DFT results

Boltzmann equation in r²SCAN gives indium(III) bromide (space group Fddd, No. 70) (temperature: 300) an average lattice thermal conductivity at 300 K from the Boltzmann transport equation with r2SCAN of 1.04 W/(m K), a lowest directional κL at 300 K (r2SCAN, phonon BTE) of 0.69 W/(m K), a max/min LTC anisotropy at 300 K (DFT-r2SCAN + BTE) of 1.87, a mean relative phonon linewidth at 300 K (r2SCAN) of 3.2 % and a wave-like tunneling fraction of the lattice thermal conductivity at 300 K calculated with r2SCAN of 17 %.
HSE gives HfN5NbZn3 (space group P21, No. 4) (temperature: 300) a HSE06 lattice thermal conductivity κ_lat in the c direction at 300 K from the phonon Boltzmann equation of 13.09 W/(m K).
r²SCAN gives IrLaNdO6Rh (space group R3, No. 146) (remark: 4f levels left out) a calculated energy band gap of 1.22 eV.
phonons at Γ and the response to a field (r²SCAN+rVV10) gives MgNa2Si (space group F-43m, No. 216) a static dielectric constant used in AMSET of 24.5 and an effective PO phonon energy ħω_PO of 30 meV.
r²SCAN gives CaCuB3As (space group I4/mmm) an atomic volume of 13.0 Å^3/atom.
r²SCAN+rVV10 gives protactinium monocarbide (space group Fm-3m, No. 225) a net magnetic moment μ of 0.00 μB/atom.
GGA-PBEsol gives the (331) surface of GaLi2Mg (space group F-43m, No. 216) a surface energy per unit area of 0.87 J/m².
r²SCAN gives Zr6N5 (space group P4/mmm) an atomic volume of 13.2 Å^3/atom.